Calculated properties

r2SCAN+rVV10 predicts that CrNbSe4 (P-6m2, hexagonal) has a first-neighbor distance r(Cr–Se) of 2.50 Å and a first-neighbor distance r(Nb–Se) of 2.60 Å.
DFT-r2SCAN predicts that GdRhPt (Imma, orthorhombic) has an average QTAIM charge of Gd of 1.55 e, an average QTAIM charge of Rh of -0.60 e and an average QTAIM charge of Pt of -0.95 e.
DFT-r2SCAN predicts that YMgAgAu (F-43m, cubic) has an interband ε_2 at 0.5 eV of 84, an interband ε_2 at 0.75 eV of 45, an interband ε_2 at 1 eV of 21, an interband ε_2 at 1.25 eV of 11, an interband ε_2 at 1.5 eV of 8.0 and an interband ε_2 at 2 eV of 4.5.
r2SCAN+U predicts that Bi2CoAlO6 (R3, rhombohedral) has a calculated bandgap of 2.1 eV.